First-principles data

Crystal; Symmetry; Case; Method; Remark; Result
Si4B30As4P; P-1; -; r2SCAN+rVV10; -; theoretical bandgap 2.77 eV
CoFeGd; Imma, no. 74; -; DFT-r2SCAN; -; "modulus of rigidity 48 GPa; modulus of elasticity in tension 125 GPa"
VMnF4; P2/m, no. 10; -; r2SCAN+U; -; atomic volume 13.1 Å³/atom
RhNbGe; F-43m, no. 216; -; HSEsol; -; net spin moment 0.00 μ_B/atom
columbite calcium metaniobate; -; -; HSE06, on the structure from r2SCAN; -; HSE06 electronic dielectric constant 4.12
BiZn2Y5; I4/mcm, no. 140; -; DFT-r2SCAN; -; E_form -0.51 eV atom⁻¹
SnIn2MgO6; Ibca, no. 73; temperature: 300, bands: hse06, carriers: electrons, doping: 19; strained cells' stresses (r2SCAN); -; AMSET input longitudinal modulus 261 GPa
GdNdO3; Pna21, no. 33; -; DFT-HSE06; 4f levels left out; theoretical bandgap 5.67 eV
TaTi2FeO8; Cmmm, no. 65; -; r2SCAN+U; -; frequency of the softest optical mode at the Brillouin-zone center 88 1/cm
Al6MgCa3O13; R3m, no. 160; -; DFT-r2SCAN; -; compression modulus 103 GPa
TiSnO3; R3m; -; DFT-HSE06; -; "hole density-of-states effective mass (HSE06) 2.31 m₀; HSE06 hole complexity factor 6.5; m_h* in the lightest direction (HSE06) 0.61 m₀; HSE06 hole effective mass along the heaviest direction 0.79 m₀; smallest HSE06 direct gap between the top two valence bands near the band edge 2.69 eV; assured HSE06 complexity factor for holes 6.5"
GaAuO2; P63/mmc, no. 194; -; r2SCAN+rVV10; -; E_form -1.38 eV atom⁻¹
BiPtK; P21/m, no. 11; -; DFT-r2SCAN; -; compression modulus 26 GPa
Zr2CeGeO8; I-42m, no. 121; -; r2SCAN, of the electrons alone, at long wavelengths; -; "double refraction 0.050; optical index n 2.321"
Ag2GaAl2; R-3m; -; DFT-r2SCAN; -; atomic volume 16.6 Å³/atom
VMg3O4; I4/mmm, no. 139; temperature: 300; r2SCAN+U; -; "r2SCAN+U BTE 4ph share of heat-carrying phonon scattering at T = 300 K 7.1 %; r2SCAN+U BTE phonon MFP at 50% thermal conductivity accumulation at 300 K 91.5 nm"
pyrite-type silicon dioxide; -; gap: own, wavelength: 193, thickness: 500; r2SCAN with independent particles and r2SCAN0's gap, at 193 nm; -; "index of refraction at λ = 193 nm (if hν is below the direct bandgap) 1.93; refractive-index anisotropy Δn at 193 nm (when below the direct energy gap) 0.000"
Zn2Ni4CoSi8; I4/m, no. 87; -; DFT-r2SCAN; -; E_form -0.35 eV atom⁻¹
Mg2HfIr2Ag; P4/mmm; -; DFT-r2SCAN; -; E_form -0.66 eV atom⁻¹
Ga2LaN3; Cmc21, no. 36; -; DFT-r2SCAN; -; net spin moment 0.00 μ_B/atom
Bi4Mg5Ca; P-3m1, no. 164; -; r2SCAN+rVV10; -; "κ_L along a at 300 K (BTE, r2SCAN) 1.42 W/mK; r2SCAN lattice thermal conductivity κ_L in the b direction at 300 K from the phonon Boltzmann equation 1.42 W/mK; c-axis phonon thermal conductivity κ_ph at T = 300 K (Boltzmann transport equation, r²SCAN meta-GGA) 1.61 W/mK; MFP below which phonons contribute 50% of κ_lat at 300 K (r²SCAN, BTE) 13.1 nm; four-phonon scattering rate of heat-carrying phonons normalized to their total rate at 300 K (Boltzmann equation, r2SCAN functional) 14.4 %; largest principal value of the r2SCAN BTE lattice thermal conductivity tensor at 300 K 1.61 W/mK"
GaGeAs; P3m1, no. 156; temperature: 300; r2SCAN+rVV10; -; "largest principal value of the r2SCAN BTE lattice thermal conductivity tensor at 300 K 41.43 W/mK; mean κ_lat at 300 K with no phonon–isotope scattering (r2SCAN phonon BTE) 42.33 W/mK; four-phonon scattering rate of heat-carrying phonons normalized to their total rate at 300 K (Boltzmann equation, r2SCAN functional) 9.5 %; MFP below which phonons contribute 50% of κ_lat at 300 K (r²SCAN, BTE) 202.5 nm; κ_L along a at 300 K (BTE, r2SCAN) 41.43 W/mK; r2SCAN lattice thermal conductivity κ_L in the b direction at 300 K from the phonon Boltzmann equation 41.43 W/mK"
RbLaIn4I8; Pnnm; -; DFT-r2SCAN; -; r2SCAN electronic dielectric constant 5.13
Al2SiTe; I-42d, no. 122; (110) slab; DFT-r2SCAN; -; E_surf 0.73 J/m2